When one He atom in non-crystalline GeSe2 is calculated with PBE0-D3(BJ) on r2SCAN+rVV10 geometries (remark: not checked against measurements; a learned potential made the glass), the solution energy at the most stable site (relative to the free gas, negative if bound, median of 5 cells) is -0.03 eV. When one Ne atom in non-crystalline ZrSiO4 is calculated with rev-vdW-DF2 on r2SCAN+rVV10 geometries (remark: not checked against measurements; a learned potential made the glass), the solution energy at the most stable site (relative to the free gas, negative if bound, median of 5 cells) is 0.05 eV. We ran r2SCAN+rVV10 on one NH3 molecule in non-crystalline As2Se3 (remark: not checked against measurements; a learned potential made the glass; in some cells counted from a lower form of the glass) and found that its solution energy at the most stable site (relative to the free gas, negative if bound, median of 5 cells) is -0.60 eV and its ZPE-corrected solution energy at the most stable site (relative to the free gas, negative if bound, median of 5 cells) is -0.51 eV. We ran rev-vdW-DF2 on r2SCAN+rVV10 geometries on one He atom in amorphous SiOₓ with x = 1.5 (modelled as Si44O66) (remark: not checked against measurements; the glass is a bond-switching model) and found that its solution energy at the most stable site (relative to the free gas, negative if bound, median of 5 cells) is -0.05 eV.